Calculated properties

1. orthorhombic Mo2NbSe8W (Pmm2), biaxial ε_∥ = -0.75%, (010) plane: DFT (LDA) near-Fermi-level density of states (DOS, window half-width ≈ 0.4 eV) 0.342 states/eV per atom
2. monoclinic N3VZr2 (C2/m): DFT-PBE near-Fermi-level density of states (DOS, window half-width ≈ 0.4 eV) 0.390 states/eV per atom, maximum local spin moment 1.687 μB
3. rhombohedral CSi6 (R3m), uniaxially strained by -1.5% along [11-20]: DFT-PBEsol near-Fermi-level density of states (DOS, window half-width ≈ 0.4 eV) 0.122 states/eV per atom, E(ε) − E(0) 1.531 meV per atom, uniaxial tensile stress (negative in compression) -1.931 GPa
4. Fe5CoSe6 (P-3m1): DFT-PBE near-Fermi-level density of states (DOS, window half-width ≈ 0.4 eV) 1.097 states/eV per atom, spin polarization ratio near the Fermi energy -43.32 %, maximum local spin moment 2.384 μB